1. clean TiN(100) surface, reaction C4H4N* + H2 → pyrrole + H* at a full inhibitor layer of pyrrole (bound by pyrrole → C4H4N* + ½ H2; 3.9 per nm²), in-plane cell area 1.78 nm², pressure of the gas 10 Pa: transition-state theory on r2SCAN+rVV10 (remark: this method missed its lab check on layers' densities and losses; a lower path may exist; includes a rearrangement of the surface) Arrhenius activation energy E_a with the adsorbed state as initial state, T = 250 °C 0.88 eV, log10 of the prefactor of the reaction from the adsorbed state in s⁻¹ at 250 °C 12.5, log k (base 10, k in s⁻¹) for the surface reaction from the adsorbed state at 250 °C 4.0
2. amorphous HfO2 with 6.7×10¹⁴ OH/cm², reaction Hf(NMe2)4 → HfC8H24N4(H)* (in which the surface's O-H bond parts, with what it took from the surface in brackets; Hf(NMe2)4 = tetrakis(dimethylamido)hafnium) at a full inhibitor layer of benzoic acid (bound by PhCOOH + OH* → C7H5O2* + H2O; 5.0 per nm²), in-plane cell area 1.19 nm², pressure of the gas 10 Pa: transition-state theory on r2SCAN+rVV10 (remark: not checked against measurements; a surface atom is drawn up, over an unknown barrier; from a constrained structure, not a true saddle; one patch of a glass that a learned potential made; with estimated vibrations) Arrhenius activation energy E_a with the adsorbed state as initial state, T = 250 °C 3.95 eV, log10 of the prefactor of the reaction from the adsorbed state in s⁻¹ at 250 °C 9.9, log k (base 10, k in s⁻¹) for the surface reaction from the adsorbed state at 250 °C -28.2, log10 of the reaction probability per surface collision at 250 °C -41.3